Calculated properties

A Ga atom (bonded to 4 O; 3.93 Å from the defect) at interstitial H (charge +1; as a hydroxyl; nearest metals Zn at 2.4 Å, In at 2.5 Å, Zn at 2.8 Å, Zn at 2.9 Å and Ga at 3.2 Å) in amorphous InGaZnO4 of low density (4.75 g/cm³) was studied in r²SCAN (remark: such values missed their lab check; a learned potential made the glass; includes a lasting rearrangement of the glass), where its quadrupole coupling C_Q of ⁷¹Ga equals 17.2 MHz and its field-gradient asymmetry η equals 0.72.
Within LAK on r2SCAN geometries, a Ga atom (bonded to 4 O; 3.71 Å from the defect) at an O vacancy (charge +2; the missing O was bonded to 3 Ga; nearest metals Ga at 2.0 Å, Ga at 2.1 Å, Ga at 2.7 Å, Ga at 3.0 Å and Ga at 3.0 Å) in amorphous Ga2O3 (a-Ga2O3) (remark: such values missed their lab check; a learned potential made the glass) is found to have a quadrupole coupling C_Q of ⁷¹Ga of 16.8 MHz.